DFT results

crystal; case; method; remark; lower limit of the base-10 logarithm of the rate of uptake on oxidised W relative to that on SiOCH at 150 °C; upper limit of lg(R_W,ox/R_SiOCH) at T = 150 °C
amorphous WO3 with 4.1 OH per nm² (a model of tungsten's native oxide) versus methylated amorphous SiO2 (a model of SiOCH), with 2.8 Si-CH3 and 1.4 OH per nm²; initial uptake of bis(ethylcyclopentadienyl)ruthenium with no inhibitor, precursor at 10 Pa; transition-state theory on rev-vdW-DF2//r²SCAN+rVV10 (no better than guessing on published processes); "this method missed its lab check on sticking probabilities; first steps on ideal surfaces, not a film's selectivity; one patch of a glass that a learned potential made; the limits are for a further step that takes 1 s or no time; the slab may have a lower form; this approach missed its lab check on selectivity; uptake on SiOCH may be too high; uptake on oxidised W may be too low"; 8.9; 11.8